HSE06 ΔSCF on r2SCAN+rVV10 geometries run on clean amorphous InGaZnO4, surface Ga atom (bonded to H and 3 O; 1.9 Å below the adsorbate-free surface's top heavy atom) beside reacted SiH(NMe2)3 (split into C6H18N3Si (on O and Zn) and H (on Ga)), surface coverage 0.86 nm⁻² (remark: its lab check passed, but had no case like this; one small patch, and a learned potential made the glass; other products may be lower) finished: EB(Ga 2p3/2) − EB(substrate Ga 2p3/2) = -0.22 eV
PBEsol ΔSCF on r2SCAN+rVV10 geometries run on bare Cu(111), Sn atom (in Br2Sn; bonded to 2 Br, and to 3 Cu of the surface) of reacted SnBr4 (split into Br2Sn (on Cu) and 2 × Br (on Cu)), coverage 1.14 per nm² (remark: not checked against measurements; other products may be lower) finished: Sn 3d5/2 chemical shift from tin bonded to 4 Br in the free SnBr4 molecule, vacuum-referenced by adding the adsorbate-free surface's work function = -3.65 eV
rev-vdW-DF2 run on gaseous Hf(C12H14NO)2(NMe2)2 (C12H14NO has SMILES CC([O-])=CC(C)=Nc1ccc(C)cc1), from the crystal with space group P21/c, 4 formula units per primitive cell finished: dipole moment = 3.94 D, mean Hf-O bond length = 2.057 Å, mean Hf-N bond length = 2.213 Å
DFT-r2SCAN run on HfO2 in the polar orthorhombic Pca2_1 phase, in-plane cell vectors of the polar phase's (011) plane scaled by -2% biaxial strain, own orientation of lowest energy (remark: not checked against measurements) finished: energy relative to the polar orthorhombic Pca2_1 film = 0.0 meV per formula unit
PBE0-D3(BJ)/SMD//B3LYP-D4 run on aqueous cleavage of the Hf-N bond of Hf(NH2)3-NHHf(NH2)3 (a cluster model of a nitrogen-rich nitride of Hf) by water, hydrolysis in pure water, 3 additional explicit water molecules (remark: this method missed its lab check; the metal has fewer neighbors than in many solids, so may react far more easily than its film; the metal may hold too few waters; ωB97M-V's barriers on metals are below measured ones; forms with a further bridge, which can be much lower, were left out) finished: ΔG‡(25 °C, largest rise from reactants or any earlier minimum) = 47.6 kJ mol⁻¹, log₁₀(k_TST/s⁻¹) per bond (pure H₂O, 25 °C) = 4.5
DFT (LDA) run on 6.25 cat.% La + 6.25 cat.% Y co-doped tetragonal HfO2 (P42/nmc) with compensating O vacancies on 3.12% of O sites, σ = 0, single SQS configuration, Hf28La2Y2O62 (remark: not checked against measurements; the tetragonal cell is distorted, and is tetragonal only on average) finished: mean electronic dielectric constant = 5.10
r2SCAN+rVV10 run on free-standing monolayer 1H-MoS2 with three empty S columns about one ring, in a periodic sheet of 75 atoms finished: highest occupied eigenvalue aligned to the vacuum level = -5.76 eV, LUMO energy relative to the vacuum level = -5.40 eV
optB88-vdW//rev-vdW-DF2 run on reaction 1/2 [NiCl2]2(g) + 3/2 SiH4(g) → NiSi(s) + 1/2 SiCl4(g) + 3 H2(g) (remark: this method missed its lab check, putting depositions too far uphill) finished: reaction energy (electronic) = -3.41 eV, reaction free energy ΔG(T = 200 °C, pi = 1 bar for each gas) = -3.96 eV, reaction free energy ΔG(T = 300 °C, pi = 1 bar for each gas) = -4.06 eV, reaction free energy ΔG(T = 400 °C, pi = 1 bar for each gas) = -4.17 eV
DFT-r2SCAN run on In-Zn-O in the amorphous phase (In:Zn at. ratio 1:1), O atom (bonded to 2 In and 2 Zn; 2.84 Å from the defect) at an O vacancy holding two H (charge +2; as one H on metal and a hydroxyl; the missing O was bonded to 2 In and 1 Zn; nearest metals Zn at 1.9 Å, In at 2.0 Å, In at 2.3 Å, In at 3.2 Å and In at 3.4 Å) (remark: such values missed their lab check; a learned potential made the glass; the sign means little, as η is near 1) finished: C_Q(¹⁷O) = 1.65 MHz, asymmetry parameter of the nuclear quadrupole interaction = 0.90
DFT-r2SCAN run on monoclinic zirconium oxide, Al substitutional on Zr, charge -1, atom: O with 3 Zr at 2.06 to 2.12 Å, 2.8 Å from the defect finished: ground-state partial charge on oxygen from Bader analysis = -1.30 e, defect-induced change in the Bader charge on oxygen = 0.06 e
PBEsol at r2SCAN's lattice run on α-aluminium oxide, Si-C pair (Si(Al)–C(O)), charge -1, C1 symmetry, local vibrational mode: the highest of 2, mainly a stretch of Si-C (remark: its lab check passed, but had no case like this) finished: harmonic wavenumber ν̃ = 1115 cm-1
r2SCAN molecular dynamics run on Si(100)-(2×1), with one Cl on each dimer atom, one impact of a neutral 50 eV Ar atom, incident along the normal, on a line that passes 0.51 Å from Cl 1.9 Å above the top and 0.27 Å from Si at the top, slab at 0 K (remark: one trajectory, not a mean) finished: kinetic energy of the atoms remaining in or on the target in the last MD frame (406 fs) = 12.95 eV, potential-energy increase ΔEp in the final frame, at 406 fs = 19.24 eV, energy dissipated by the damping representing the surrounding solid by the end of the 406 fs run = 15.61 eV